Crystal; Space group; System; Theory; Remark; Result
the gas-phase protolysis In(CH3)3 + N2H4 → In(NH2NH)(CH3)2 + CH4; -; -; transition-state theory with Eckart tunneling on ωB97M-V//ωB97X-D3(BJ); this method missed its lab check on rates; "log10 of the reaction efficiency k/k_coll at 100 °C in the high-pressure limit -14.1; log10 of the reaction efficiency k/k_coll at 200 °C in the high-pressure limit -12.4; log10 of the reaction efficiency k/k_coll at 300 °C in the high-pressure limit -11.1; log10 of the reaction efficiency k/k_coll at 400 °C in the high-pressure limit -10.1"
bixbyite In2O3; Ia-3, #206; native O interstitial, lowest-energy structure taken separately for each charge; DD-r²SCAN; "the supercell may bias an open shell's anisotropy; not checked against measurements"; "minimum dE_f/dε over defect orientations for biaxial tensile strain in the (001) plane, q = +1, EF at the VBM -126 meV/%; upper bound over defect orientations of the formation energy change per unit tensile biaxial strain in the (001) plane, charge +1, Fermi level at VBM -68 meV/%; strain derivative of the defect formation energy for uniaxial stress along [110] (tensile strain positive), charge state +1, EF at the VBM, minimum over defect orientations -79 meV/%; max. dE_f/dε over orientations (uniaxial stress ∥ [110], tensile ε > 0, q = +1, EF = E_VBM) -8 meV/%"
one Rh atom on free-standing pristine graphene, at 4% biaxial tension; -; where it lands; r²SCAN+rVV10; -; "Bader charge of Rh 0.37 e; Hirshfeld moment on Rh 0.86 μ_B; net magnetic moment (spin) 1 μ_B; closest Rh–C distance 2.27 Å"
gas-phase ion-pair formation e⁻ + BMe2(OSiMe3) → BMe(OSiMe3)⁺ + CH3⁻ + e⁻; -; -; B2GP-PLYP-D3(BJ)//ωB97X-D3(BJ); not checked against measurements; 0 K thermochemical limit for the reaction 9.28 eV
MoO2Cl2* dissociation to MoOCl2* + O* over Si-precovered, Si-terminated tetragonal MoSi2(112) (16.9 adatoms/nm²); -; simulation cell of 1.24 nm² in the surface plane; RPBE//rev-vdW-DF2; "the layer has a lower arrangement that the search missed; the saddle has no imaginary mode on a rigid slab; the surface itself rearranges; counts from the reactant's rearranged layer; the top may be too high, as its layer is in a higher form than the reactant's; the saddle is mainly another motion than the bond's breaking; further bonds break past the saddle"; ETS relative to the gas-phase reactant -0.44 eV
layer of Cl adatoms on the (321) surface of Mo; -; simulation cell of 1.11 nm² in the surface plane; rev-vdW-DF2; -; "mean reaction energy per adsorbate for forming the adlayer from Cl2(g), at 12.6 nm⁻² -2.35 eV; mean reaction energy per adsorbate for forming the adlayer from Cl2(g), at 13.5 nm⁻² -2.22 eV"
gaseous SiMe2(NHSiMe3)⁻; -; singlet, anion of: dimethyl(trimethylsilylamido)silicon; ωB97X-D3(BJ); -; "Hirshfeld charge of the central Si atom -0.06 e; Hirshfeld group charge of each methyl ligand -0.27 e; Hirshfeld charge on the trimethylsilylamido ligand -0.41 e"
electron-attachment-induced fragmentation of vapor-phase XeF3 into XeF2⁻ and neutral F; -; -; CCSD(T)//ωB97X-D3(BJ); not checked against measurements; 0 K thermochemical limit for the reaction -2.27 eV
β-Ga2O3 film (C2/m phase, (-201) orientation, free-standing, 6 cation layers); -; orientation referred to a 12.2 Å × 3.0 Å × 5.8 Å cell, 2×1 periodic cell, after adsorption of 2 NH3 per 45 Å² on each face; r²SCAN+rVV10; not checked against measurements; "interlayer separation Δz between cation planes 1 and 2 (plane 1 at the surface, two-face average) 1.761 Å; interlayer separation Δz between cation planes 2 and 3 (plane 1 at the surface, two-face average) 2.896 Å; interlayer separation Δz between cation planes 3 and 4 (plane 1 at the surface, two-face average) 1.825 Å"
SiCl2N(CH3)2* dissociation to N(CH3)2* and SiCl2* on the silicon-terminated (021) surface of C49-phase TiSi2 (a < c < b setting); -; -; rev-vdW-DF2; the barrier may be too low, as DFT didn't follow the whole path; "length of the breaking N-Si bond in the transition state 2.85 Å; absolute value of the transition-state imaginary frequency, frozen slab 74 cm⁻¹; net atomic Bader charges summed over the adsorbate in the transition state -0.89 e; E_ZPE(TS) − E_ZPE(IS) -0.05 eV"
amorphous Si3N4 with 4.3 NH2 and 4.3 NH per nm²; -; "tetrakis(dimethylamido)titanium adsorbed on a full inhibitor layer of acetic acid (bound by AcOH + NH2* → C2H3O2* + NH3; 4.3 per nm²), 1.16 nm² cell"; r²SCAN+rVV10; "one patch of a glass that a learned potential made; the slab has a lower form"; "shortest distance from the molecule's N to an inhibitor's H 2.49 Å; h(Ti) of the precursor above the uppermost heavy atom of the unperturbed layer 2.0 Å; q_Bader of the adsorbed molecule 0.04 e"
substitutional N on the O site in amorphous In-Zn-O (In:Zn = 2:1); -; charge +1, as N bonded to an O, with O bonded to Zn at 1.86 Å, In at 2.22 Å, and N bonded to In at 2.18 Å, In at 2.26 Å, In at 2.35 Å, Zn at 2.38 Å; DFT-r2SCAN; a learned potential made the glass; "O-N bond length 1.552 Å; highest harmonic LVM wavenumber of the defect in a rigid host 722 cm⁻¹; Bader charge of that O -0.88 e; Bader charge of that N -0.90 e"